[r2SCAN meta-GGA] cubic InMgCl3 [Pm-3m], Se-on-Cl substitution, 1 of 24 replaced (remark: doubtful: the cell's symmetry or starting geometry may have kept it from a lower structure): substitution energy = 2.8 eV
[r2SCAN meta-GGA] scheelite-type MoCaO4, vanadium-on-Ca substitution, 1 of 8 replaced: substitution energy = 4.0 eV
[DFT (PBEsol)] orthorhombic GeSi3C3Sn [Amm2], As-on-C substitution (4-fold site), 1 of 12 replaced: substitution energy = 1.2 eV
[HSE06 hybrid DFT] tetragonal NbSi4C5 [I-4m2], N-on-C substitution (site 2 of 3), 1 of 25 replaced (remark: doubtful: it includes the strain energy of another functional's geometry): substitution energy = -0.8 eV
[r2SCAN meta-GGA] cubic RuLa4Mg [F-43m], Fe-on-Ru substitution, 1 of 4 replaced: substitution energy = 1.9 eV
[DFT-LDA] triclinic KSb2Se4 [P-1], S-on-Se substitution (site 1 of 4), 1 of 16 replaced (remark: doubtful: it includes the strain energy of another functional's geometry): substitution energy = -0.2 eV
[DFT (PBEsol)] pyrite-type GeN2, B-on-N substitution, 1 of 16 replaced: substitution energy = 1.7 eV
[DFT (PBEsol)] Ba2CdS3 [Pnma], Ca substituting for Ba (10-fold site), 1 in 16: substitution energy = 0.6 eV
[HSE06 hybrid DFT] tetragonal CrW2V5 [I4/mmm], Ni-on-Cr substitution, 1 of 4 replaced: substitution energy = -1.3 eV
[OFR2] tetragonal RuV5Ge2 [P-4m2], Pd-on-Ru substitution, 1 of 4 replaced (remark: doubtful: it includes the strain energy of another functional's geometry): substitution energy = 1.0 eV
[rVV10] monoclinic Y4PSe2S [P2/m], As-on-P substitution, 1 of 4 replaced (remark: doubtful: it includes the strain energy of another functional's geometry): substitution energy = 0.5 eV
[DFT-LDA] α-AlAgO2, P-on-O substitution, 1 of 26 replaced (remark: doubtful: it includes the strain energy of another functional's geometry): substitution energy = 7.4 eV
[optB86b-vdW] trigonal CuPd2Mg6 [P-3m1], Fe-on-Cu substitution, 1 of 4 replaced (remark: doubtful: it includes the strain energy of another functional's geometry): substitution energy = 1.4 eV
[HSE06 hybrid DFT] trigonal Sn2Sb2Se5 [P-3m1], Ge-on-Sb substitution, 1 of 8 replaced (remark: doubtful: it includes the strain energy of another functional's geometry): substitution energy = 0.3 eV
[HSE06 hybrid DFT] tetragonal ZnPd3Y2Si4 [P-4m2], Ag-on-Pd substitution (4-fold site), 1 of 12 replaced: substitution energy = 1.7 eV
[rVV10] orthorhombic ordered TlOCl0.5Br0.5 [Pmm2], Te-on-Br substitution, 1 of 4 replaced: substitution energy = 1.8 eV
[HSE06 hybrid DFT] cubic RhAgCaH6 [F-43m], In-on-Ca substitution, 1 of 8 replaced (remark: doubtful: it includes the strain energy of another functional's geometry): substitution energy = 4.7 eV
[optPBE-vdW] monoclinic ZrS3 [P21/m], Co-on-Zr substitution, 1 of 8 replaced: substitution energy = 5.7 eV
[HSE06 hybrid DFT] hexagonal Ni3BaGe2 [P63/mmc], Ga-on-Ge substitution, 1 of 12 replaced: substitution energy = 0.3 eV
[DFT (PBEsol)] cubic Ru4Ca3Ge4 [I-43m], Zn-on-Ge substitution, 1 of 12 replaced: substitution energy = 1.6 eV
[DFT (PBEsol)] trigonal Ga3NiSc3Ge2 [P31m], Pb-on-Ge substitution, 1 of 6 replaced: substitution energy = 1.6 eV
[SevenNet-l3i5 (machine-learned potential)] orthorhombic ZnGeO3 [Pnma], Cd-on-Zn substitution, 1 of 8 replaced: substitution energy = 0.9 eV
[DFT (PBEsol)] orthorhombic GaBiO3 [Pmc21], Ge-on-Bi substitution, 1 of 6 replaced: substitution energy = 1.3 eV
[AM05] monoclinic ordered Ba2AuAs0.5P0.5 [P2/m], Si-on-P substitution, 1 of 4 replaced (remark: doubtful: it includes the strain energy of another functional's geometry): substitution energy = 2.6 eV
[TM] cubic AlCu2Ti [Fm-3m], Pt-on-Al substitution, 1 of 8 replaced (remark: doubtful: it includes the strain energy of another functional's geometry): substitution energy = -0.4 eV
[HSE06 hybrid DFT] orthorhombic Sc3Te4 [Cmmm], Br-on-Te substitution (5-fold site), 1 of 16 replaced (remark: doubtful: it includes the strain energy of another functional's geometry): substitution energy = 0.5 eV
[MACE-MPA-0 (machine-learned potential)] Pd6Cu2B [Fm-3m], Li substituting for Pd, 1 in 24: substitution energy = -0.4 eV
[PET-OMat-S (machine-learned potential)] cubic SnRhZr6 [Pm-3], Cu-on-Rh substitution, 1 of 4 replaced: substitution energy = 1.2 eV
[rVV10] Hg3ZnS4 [P-43m], Cd substituting for Zn, 1 in 4 (remark: doubtful: it includes the strain energy of another functional's geometry): substitution energy = 0.4 eV
[optB86b-vdW] tetragonal Al6As5Sb [P-4m2], Be-on-Al substitution (site 3 of 3), 1 of 12 replaced (remark: doubtful: it includes the strain energy of another functional's geometry): substitution energy = 0.8 eV
[WC] trigonal AlCo2Si2 [P-3m1], Sn-on-Al substitution, 1 of 9 replaced (remark: doubtful: it includes the strain energy of another functional's geometry): substitution energy = 2.2 eV
[PET-OMat-S (machine-learned potential)] rhombohedral ordered W0.5Mo0.5STe [R3m], Sb-on-Mo substitution, 1 of 4 replaced (remark: doubtful: it includes the strain energy of another functional's geometry): substitution energy = 3.6 eV